First-principles data

PET-MAD-S 1.6 (machine-learned potential) gives WAlSe4 in C2/m a Hill-averaged shear modulus GH of 38.39 GPa, a Young's modulus (Voigt–Reuss–Hill average) of 94.80 GPa, a Poisson's ratio (Voigt–Reuss–Hill average) of 0.235, a longitudinal wave speed cL in a polycrystal of 4.065 km/s, a polycrystalline shear wave velocity of 2.393 km/s and a ΘD (elastic) of 282.9 K.
DFT-PBEsol predicts that Li3Lu2ScTe6 in P-31m has a lowest zone-center optical phonon frequency (negative if imaginary) of 64.56 cm-1.
WC gives Pb2Hg2ZnS5 in I-4m2 a volume per atom of 27.7 Å3/atom.
r²SCAN+SOC gives LiAl3 in Cmmm a mean density of states in a window of roughly ±0.2 eV centred on EF of 0.364 states/eV per atom and a mean carrier speed at the Fermi energy of 11.31 10⁵ m/s.
rMS-RPBEl predicts that Ga2NAs in P3m1 (+1% biaxial strain in the (0001) plane, other dimensions held) has a mean density of states in a window of roughly ±0.2 eV centred on EF of 0.140 states/eV per atom, an E(ε) − E(0) of 2.125 meV atom⁻¹ and a mean in-plane stress σ∥ (positive = tensile) of 1.695 GPa.
DFT-HSE06 predicts that ordered Cd0.4Zn0.6Te in R3m has a calculated minimum direct band gap of 1.709 eV. Measurements on Cd0.4Zn0.6Te (alloy, zincblende, F-43m) find an optical gap of 1.7 eV (film, direct, thermally evaporated, annealed at 400 C in Ar, UV-VIS-NIR spectroscopy).
r²SCAN+D3(BJ) predicts that WMo2S2Se4 in Cm has a ΔEf of -0.82 eV per atom.
MACE-MPA-0 (machine-learned potential) gives Zn6S2TeSe3 in P1 (uniaxially strained by +1.5% along [001], zero transverse strain) an E(ε) − E(0) of 1.602 meV atom⁻¹ and an axial stress under uniaxial loading (tensile positive) of 1.449 GPa.
PET-OMat-S (machine-learned potential) predicts that TiNiPtAl in F-43m has a volume per atom of 14.2 Å3/atom.
HISS+SOC gives ordered Ba0.5Ca0.5AgAs0.5P0.5 in C2/m a calculated band gap of 0.75 eV.
HISS gives Ge2Sc in Fmmm a volume per atom of 18.4 Å3/atom.
DFT-PBEsol gives MgPd2 in Fd-3m a calculated band gap of 0.00 eV.
WC gives WPt2Cu in P4/mmm a mean density of states in a window of roughly ±0.2 eV centred on EF of 0.466 states/eV per atom and a mean carrier speed at the Fermi energy of 5.438 10⁵ m/s.
DFT-r2SCAN predicts that TiTe3 in P4/mmm has a ΔEf of -0.17 eV per atom.
DFT (LDA) predicts that NiB in P2_1/m has a calculated band gap of 0.00 eV. As measured, NiB (Cmcm) has a band gap of 0 eV (metallic, no gap).
DFT-PBEsol predicts that LaYMo2N6 in Pm (remark: doubtful) has an average high-frequency dielectric constant of 8.116 and a polarization-averaged long-wavelength refractive index of 2.849.
DFT-HSE06 predicts that SrAg2PbCl6 in R-3 (uniaxial strain ∥ [1-100]: -0.75%) (remark: doubtful: the k-points may have missed a band edge, or a crossing of bands) has a calculated band gap of 4.64 eV.
BEEF-vdW gives Y3InO in Pm-3m (on the lattice of Y3AlO) a mean density of states in a window of roughly ±0.2 eV centred on EF of 0.584 states/eV per atom.
DFT-r2SCAN gives ScSbSe in P4/nmm (uniaxial strain ∥ [001]: +3%) (remark: without LO-TO splitting) a highest Γ-point phonon frequency of 247 cm-1.
vdW-DF predicts that ordered Cs0.5Rb0.5ZnP in P-3m1 has an electron band mass of 0.10 mₑ.
DFT-PBEsol predicts that Ba2N2Br in C2/c (uniaxial strain ∥ [100]: -0.8%) has a mean density of states in a window of roughly ±0.2 eV centred on EF of 0.443 states/eV per atom, an E(ε) − E(0) of 0.169 meV atom⁻¹ and an axial stress under uniaxial loading (tensile positive) of -0.358 GPa.
AM05 gives RhSn2 in I4/mcm (+2% isotropic strain within the (001) plane) a calculated band gap of 0.00 eV. Experimentally, unstrained RhSn2 (C16, I4/mcm) has a band gap of 0 eV (a metal, no gap).
HSE06@PBE predicts that SiS2 in Cc has a calculated band gap of 3.79 eV.
DFT-r2SCAN gives SrLaCu2Sb2 in P-3m1 a phonon contribution to the basal-plane electrical resistivity at 300 K of 63.56 μΩ cm, a phonon-induced electrical resistivity in the c direction at 300 K of 476.5 μΩ cm, an EPC constant λ of 0.397 and an electron MFP at 300 K of 3.939 nm.